formula & space group & theory & volume [Å³/atom] \\
\hline
Ga4AlInN6 & R3 & HSE06 & 11.8 \\